DFT results

[TASK] reznitskyite (CaMgVO4F), substitutional yttrium on the calcium site (Y_Ca), substituted fraction x = 1/4: net spin moment of the cell = 0.999 μB, largest spin moment on one atom = 0.987 μB
[B1WC] TiMo2Se2Te4 (#156), neutral molybdenum vacancy defect (Vac_Mo) (site 2 of 2), 36-atom simulation cell (remark: doubtful): net spin moment of the cell = 0.000 μB
[r²SCAN] MgCu2P2O8 (#5), neutral copper vacancy defect (Vac_Cu) (site 1 of 2), 52-atom simulation cell (remark: doubtful: two programs disagree under PBEsol): net spin moment of the cell = 7 μB
[TM] Zn3V2O8 (#64), substitutional germanium on the vanadium site (Ge_V), substituted fraction x = 1/4 (remark: doubtful: the moment doesn't fit the electron count, so bands are partly filled on this k-mesh): net spin moment of the cell = 0.877 μB, largest spin moment on one atom = 0.109 μB
[MVS] CaGa4O7 (#15), substitutional arsenic on the oxygen site (As_O) (site 3 of 4), substituted fraction x = 1/14: net spin moment of the cell = 0.999 μB, largest spin moment on one atom = 0.387 μB
[DFT-LDA] In3Al4P6As (Cm), neutral In vacancy (site 3 of 3), 42-atom cell (remark: doubtful: the moment doesn't fit the electron count, so bands are partly filled on this k-mesh): net spin moment of the cell = 0.641 μB, largest spin moment on one atom = 0.184 μB
[r²SCAN] orthorhombic perovskite ScAlO3, substitutional germanium on the aluminum site (Ge_Al), dopant: Ge, 25%: net spin moment of the cell = 1 μB, largest spin moment on one atom = 0.286 μB
[GGA-PBEsol] RuCuAl (#216), substitutional molybdenum on the ruthenium site (Mo_Ru), dopant: Mo, 6.25% (remark: doubtful: the moment doesn't fit the electron count, so bands are partly filled on this k-mesh): net spin moment of the cell = 0.889 μB, largest spin moment on one atom = 0.297 μB
[r²SCAN] Pt7Ni (#225), substitutional cobalt on the nickel site (Co_Ni), substituted fraction x = 1/4 (remark: doubtful): net spin moment of the cell = 11.99 μB
[r²SCAN] Te4O9 (#148), substitutional niobium on the tellurium site (Nb_Te) (6-fold site), substituted fraction x = 1/8 (remark: doubtful): net spin moment of the cell = 0.407 μB, largest spin moment on one atom = 0.027 μB
[AM05] InGaAl2N4 (P-42c), C substituting for N, 1 in 16 (remark: doubtful): net spin moment of the cell = 0.332 μB, largest spin moment on one atom = 0.082 μB
[MS0] In3GaP3As (P3m1), neutral As vacancy, 32-atom cell (remark: doubtful: the moment doesn't fit the electron count, so bands are partly filled on this k-mesh): net spin moment of the cell = 0.550 μB, largest spin moment on one atom = 0.052 μB
[HISS] Ruddlesden-Popper K3Cu2F7, neutral potassium vacancy defect (Vac_K) (12-fold site), 24-atom simulation cell: net spin moment of the cell = 5 μB, largest spin moment on one atom = 1.003 μB
[r²SCAN+D3(BJ)] LuAlB2O6 (#148), substitutional zinc on the aluminum site (Zn_Al), substituted fraction x = 1/4: net spin moment of the cell = 1 μB, largest spin moment on one atom = 0.119 μB
[r²SCAN+rVV10] Bi4V2O11 (P-1), Zr substituting for Bi (site 2 of 2), 1 in 8: net spin moment of the cell = 1 μB, largest spin moment on one atom = 0.622 μB
[HSE] BaSi2 (P4332), Al substituting for Si, 1 in 32: net spin moment of the cell = 1 μB, largest spin moment on one atom = 0.101 μB
[LDA+U] MnC6N6H8O2 (#12), neutral hydrogen vacancy defect (Vac_H) (site 2 of 3), 46-atom simulation cell: net spin moment of the cell = 9 μB, largest spin moment on one atom = 4.577 μB
[DFT-LDA] wolframite-type InVO4, substitutional iron on the indium site (Fe_In), substituted fraction x = 1/4: net spin moment of the cell = 5 μB, largest spin moment on one atom = 3.773 μB
[r²SCAN] Na3TeF (R-3m), As substituting for Te, 1 in 7: net spin moment of the cell = 1 μB, largest spin moment on one atom = 0.313 μB
[MS1] Rb2NiF5 (P4/mmm), neutral F interstitial, 32-atom cell (remark: doubtful: the moment doesn't fit the electron count, so bands are partly filled on this k-mesh): net spin moment of the cell = 3.181 μB, largest spin moment on one atom = 0.790 μB
[r²SCAN+D3(BJ)-ATM] Sr4PSbI2 (#10), substitutional tin on the antimony site (Sn_Sb), substituted fraction x = 1/4: net spin moment of the cell = 1 μB, largest spin moment on one atom = 0.397 μB
[r²SCAN] Cu6MnWSe8 (#115), neutral selenium antisite on the copper site (Se_Cu) (site 2 of 3), 32-atom simulation cell: net spin moment of the cell = 7 μB, largest spin moment on one atom = 3.854 μB
[PBEsol+SOC] Cs2MgCrH6 (#164), neutral cesium vacancy defect (Vac_Cs), 30-atom simulation cell: net spin moment of the cell = 7 μB, largest spin moment on one atom = 2.242 μB, largest orbital moment on one atom, in size = 0.024 μB
[r²SCAN+rVV10] ordered In0.75Al0.25P0.875Sb0.125 (#160), substitutional tin on the indium site (Sn_In) (site 2 of 6), substituted fraction x = 1/18 (remark: doubtful): net spin moment of the cell = 0.355 μB, largest spin moment on one atom = 0.049 μB
[PBEsol+U] ilmenite-type ZnSnO3, substitutional iron on the tin site (Fe_Sn), substituted fraction x = 1/8: net spin moment of the cell = 4 μB, largest spin moment on one atom = 3.816 μB
[GGA-PBEsol] delafossite AgInO2, substitutional hafnium on the silver site (Hf_Ag), substituted fraction x = 1/7 (remark: doubtful): net spin moment of the cell = 0.333 μB
[GGA-PBEsol] KFeO2 (#122), substitutional lead on the iron site (Pb_Fe), substituted fraction x = 1/8: net spin moment of the cell = 4 μB, largest spin moment on one atom = 3.243 μB
[DFT-LDA] Hg2ZnSTe2 (#8), substitutional antimony on the tellurium site (Sb_Te) (site 2 of 4), substituted fraction x = 1/12 (remark: doubtful): net spin moment of the cell = 0.002 μB, largest spin moment on one atom = 0.000 μB
[GGA-PBEsol] ordered Ga0.75Al0.25P0.75Sb0.25 (#25), neutral gallium antisite on the antimony site (Ga_Sb), 32-atom simulation cell (remark: doubtful: the moment doesn't fit the electron count, so bands are partly filled on this k-mesh): net spin moment of the cell = 0.663 μB, largest spin moment on one atom = 0.070 μB
[DFT-LDA] Ga2AlP3 (#6), neutral aluminum vacancy defect (Vac_Al) (site 1 of 2), 24-atom simulation cell (remark: doubtful): net spin moment of the cell = 0.090 μB, largest spin moment on one atom = 0.032 μB
[HSE06+D3(BJ)] In4Ga2TeSe5 (P3m1), Si substituting for Ga (next to 1 In and 3 Se), 1 in 6 (remark: doubtful): net spin moment of the cell = 0.500 μB, largest spin moment on one atom = 0.058 μB
[r²SCAN] pyrite-type PbO2, substitutional gallium on the lead site (Ga_Pb), substituted fraction x = 1/8: net spin moment of the cell = 1.031 μB, largest spin moment on one atom = 0.145 μB